BaScO6I (P312)
functional: SevenNet-0 (machine-learned potential)
softest optical mode frequency at q = 0 (negative if unstable): 85.49 cm^-1